Calculations on Mg6S5Te (space group Cm) with PBEsol yield a formation energy from the elements of -1.29 eV per atom.
With MACE-MPA-0 (machine-learned potential), we obtain for SnCd₂ZnO₄ (space group Imma) a formation energy from the elements of -1.11 eV per atom.